SnZrO4 (1 1 0) surface in C2/c, 9.2 Å thick layer by DFT-PBEsol => VBM depth below vacuum 6.12 eV
AuPtFe2 (1 1 0) surface in P4/mmm, 7.6 Å thick layer by EAM (force field) => surface energy γ 1.99 J m⁻²
Bi2ScS4Cl (0 1 0) surface in C2/m, 7.8 Å thick layer by vdW-DF-cx (remark: doubtful: it includes the strain energy of another functional's geometry) => surface energy γ 0.68 J m⁻²
pyrite platinum pernitride, Mo substitutional on Pt (Mo_{Pt}), 1/16 substitution by DFT (LDA) (remark: doubtful: the moment doesn't fit the electron count, so bands are partly filled on this k-mesh) => net spin magnetization integrated over the cell 2.264 Bohr magnetons, max. atomic spin moment m_s 1.816 Bohr magnetons
SnZr2 in P63/mmc by HISS => computed band-gap energy 0.00 eV
LiMgN in F-43m, (110) surface, 5.3 Å film by DFT (LDA) => electron affinity (EA) 3.38 eV
Ir5MoV4 (1 1 0) surface in P4/mmm, 5.8 Å thick layer by DFT (LDA) => mean density of states in a window of roughly ±0.2 eV centred on E_F 1.214 states/eV per atom
Sr2FeO3Br in P4/nmm, sheet, 1 layer by DFT (LDA) => work function 5.28 eV
TiNbCo6 in Fm-3m, Zr substituting for Ti, 1 in 4 by r2SCAN-L => mean density of states in a window of roughly ±0.4 eV centred on E_F 1.128 states/eV per atom
AgNiMg2 in Fm-3m, neutral Ag-site vacancy (V_{Ag}), 32-atom supercell, elemental reference states by DFT-r2SCAN => defect formation energy 0.61 eV
GaAuBrI3 in P1, ultrathin sheet, 1 monolayer by DFT (LDA) => directionally averaged hole effective mass (harmonic mean) 1.619 m_0
MgLiH3 (11-20) surface in R-3, 9.9 Å thick layer by DFT-r2SCAN => surface energy γ 0.65 J m⁻²
SnMnAg2S4 in I-42m, Co substitutional on Ag (Co_{Ag}), 1/8 substitution by DFT-r2SCAN => unit-cell edge length a 5.621 angstrom, lattice parameter c 11.75 angstrom, ⟨d⟩ from the doped site to its 4 NNs 2.310 angstrom, per-atom volume change ΔV/V_0 -1.583 %
NaCl-type cerium monoxide by r2SCAN+D3(BJ) => mean density of states in a window of roughly ±0.2 eV centred on E_F 0.963 states/eV per atom, mean Fermi speed 2.067 10⁵ m/s
TiLiNaF6 in P312 by RPA@r2SCAN (remark: doubtful: it includes the strain energy of another functional's geometry) => energy relative to the composition-weighted average of Li2TiF6 and Na2TiF6 in their P-31m forms 20.81 meV per atom
Pd4Mn (1 1 0) surface in I4/m, 8.6 Å thick layer by DFT-PBEsol (remark: not the ground state) => net magnetic moment μ 0.91 Bohr magnetons per atom
SnAg3Mg4 in R-3m by DFT-PBEsol => volume 19.0 Å³ per atom
Co2YBGe, (100) slab, film thickness ~7 Å, plane indexed on the ordered lattice, Cu replacing the outermost Co atoms by DFT-PBEsol => mean density of states in a window of roughly ±0.2 eV centred on E_F 0.709 states/eV per atom
Au in Fm-3m, Si substituting for Au, 1 in 27 by DFT-PBEsol => mean density of states in a window of roughly ±0.4 eV centred on E_F 0.322 states/eV per atom
Al4CoRh5 (1 1 0) surface in P4/mmm, 8.3 Å thick layer by DFT-r2SCAN => work function 4.78 eV
SnSi3 in P1, neutral Sn-site vacancy (V_{Sn}) (site 2 of 2), supercell of 32 atoms, under tin-rich conditions by DFT-HSE06 (remark: doubtful: it includes the strain energy of another functional's geometry) => defect formation energy 3.87 eV
Zr3TiMo2N6 in P-1, neutral Mo-on-Zr antisite (site 2 of 2), 36-atom cell by LAK => mean density of states in a window of roughly ±0.4 eV centred on E_F 0.370 states/eV per atom
Mo3Nb2Ta in Cmmm by DFT-r2SCAN => volume 16.7 Å³ per atom
NiIrMo2Ge2 (0 0 1) surface in P-4m2, 18.9 Å thick layer by BLYP (remark: doubtful: it includes the strain energy of another functional's geometry) => surface energy γ 0.86 J m⁻²
LaO3 (0 0 1) surface in Cmcm, 8.3 Å thick layer by rMS-RPBEl (remark: doubtful: it includes the strain energy of another functional's geometry) => surface energy γ 0.32 J m⁻²
RhIrLa6O14 in C2/m by N12 => mean density of states in a window of roughly ±0.4 eV centred on E_F 0.601 states/eV per atom, spin polarization near the Fermi level -2.92 %, max. atomic spin moment m_s 0.085 Bohr magnetons
RuAl2 in I4/mmm, Ag substituting for Al, 1 in 18 by SevenNet-0 (machine-learned potential) => substitution energy 1.74 eV
Zr3Hf2C5 in C2/m by DFT-HSE06 => mean density of states in a window of roughly ±0.2 eV centred on E_F 0.102 states/eV per atom
Sn4ZrS10, ultrathin sheet by HISS => electron affinity (EA) 5.54 eV
θ-manganese mononitride, vanadium substitutional on Mn, 1/16 substitution by MACE-MPA-0 (machine-learned potential) => substitution energy -1.25 eV
SnPd4BaP2 in P4/mmm, neutral Pd-site vacancy (V_{Pd}), 32-atom host supercell by HSE03 => mean density of states in a window of roughly ±0.4 eV centred on E_F 0.464 states/eV per atom
Na3Ba3SbBi2 in P-62m by BEEF-vdW => formation enthalpy -0.81 eV per atom